DFT results

With r2SCAN, we obtain for the point defect Mg_In in InNi8Sc3 in R3m, #160 (1 out of 4) a density of states within about 0.4 eV of the Fermi level of 0.794 states/eV per atom.
With r2SCAN, we obtain for the neutral point defect V_Fe (site 1 of 4) in NiFe15 in Pm-3m, #221 (32-atom supercell) a density of states within about 0.4 eV of the Fermi level of 0.660 states/eV per atom, a spin polarisation near the Fermi level of -59.13 % and a largest spin moment on one atom of 2.953 μB.
Calculations on the point defect Ag_In in In2Ca in P63/mmc, #194 (Ag doping level: 4.17%) with r2SCAN yield a density of states within about 0.4 eV of the Fermi level of 0.195 states/eV per atom.
With PBEsol, we obtain for LuLiRb2Cl6 in Fm-3m, #225 an elastic constant C44 of 13.78 GPa and a Poisson's ratio (Hill average) of 0.270.
Calculations on LaLiGe2(001) in Pnma, #62 (t_film = 10.8 Å) with r2SCAN yield a work function of 3.38 eV.
Calculations on In2Cu2MgS5(010) in Cm, #8 (t_film = 7.9 Å) with PBEsol yield a calculated band gap of 0.75 eV.
With HSE06, we obtain for the neutral point defect Ir_Zn (next to 4 Au, 2 Ir and 6 Zn) in Zn5Au2Ir in C2/m, #12 (32-atom supercell, elemental reference states) (remark: doubtful: it includes the strain energy of another functional's geometry) a formation energy of 0.83 eV.
With HISS, we obtain for a sheet of SbAsO3 in P21/c (1 layer) a calculated band gap of 5.70 eV.
With v2-sregTM, we obtain for the neutral point defect Pt_Sn in SnAlPt5 in P4/mmm, #123 (28-atom supercell) a density of states within about 0.4 eV of the Fermi level of 0.640 states/eV per atom.
Calculations on V2WSi2 in P4/mbm with rMS-RPBEl yield a density of states within about 0.4 eV of the Fermi level of 0.729 states/eV per atom.
Calculations on WMg3N3 in Cmcm, #63 with r2SCAN (remark: doubtful: the k-mesh, or the interpolation on it, may be too coarse) yield a density of states within about 0.4 eV of the Fermi level of 0.036 states/eV per atom.
Calculations on KRuO3 in P21/c with WC (remark: doubtful: it includes the strain energy of another functional's geometry) yield a formation energy of -1.28 eV per atom.
Calculations on the neutral point defect V_S (site 3 of 3) in W3NbS3Se5 in Pm, #6 (24-atom supercell, elemental reference states) with MS-PBEl (remark: doubtful: it includes the strain energy of another functional's geometry) yield a formation energy of 3.24 eV.
Calculations on the point defect Ag_Ru (site 1 of 2) in Al6CoRh2Ru3 in C2/m, #12 (1 out of 6) with PBEsol yield a substitution energy of 0.90 eV.
Calculations on CuHf3(110) in P4/mmm, #123 (t_film = 8.8 Å) with HSE06 yield a calculated band gap of 0.00 eV.
With MS-PBEl, we obtain for the point defect Pb_In (6-fold site) in In3Pd2 in P-3m1, #164 (Pb doping level: 5.56%) a density of states within about 0.4 eV of the Fermi level of 0.284 states/eV per atom.
Calculations on Co3IrRu(010) in Imm2, #44 (t_film = 3.5 Å) with HSE06 (remark: doubtful: the cells may be in different spin or electronic states, so their differences needn't come from the stated change) yield a density of states within about 0.2 eV of the Fermi level of 0.433 states/eV per atom, a spin polarisation near the Fermi level of 2.44 % and a largest spin moment on one atom of 2.149 μB.
Calculations on the point defect Al_Ni in Cu5NiCo in I4mm, #107 (1 out of 5) with PBEsol yield a density of states within about 0.4 eV of the Fermi level of 0.598 states/eV per atom, a spin polarisation near the Fermi level of -39.53 %, a net spin moment of the cell of 8.943 μB and a largest spin moment on one atom of 1.602 μB.
With r2SCAN, we obtain for the point defect Sb_Sn (4-fold site) in Sn4AgPt2 in R-3m, #166 (1 out of 16) a substitution energy of 0.31 eV.
Calculations on the neutral point defect Hf_i in MoHfN2 in P-6m2, #187 (32-atom supercell, elemental reference states) with PBEsol yield a formation energy of 3.63 eV.
With PBEsol, we obtain for the (110) surface of LaSc2Ni in P4/mmm (11.4 Å film) a surface energy of 1.11 J/m².
With HSE12, we obtain for the point defect C_B in Pt7Ba3B2 in C2/m, #12 (1 out of 6) a density of states within about 0.4 eV of the Fermi level of 0.218 states/eV per atom.
With HSE06, we obtain for the point defect Au_Mg (10-fold site) in Al4Mg8Ba in I4/mmm, #139 (1 out of 32) (remark: doubtful) a substitution energy of -1.16 eV.
Calculations on the neutral point defect V_Sc in ordered Sc0.8Al0.2N in I4/m, #87 (30-atom supercell) with PBEsol yield a calculated widest gap near the Fermi level of 0.569 eV and a calculated gap between filled and empty levels of 0.000 eV.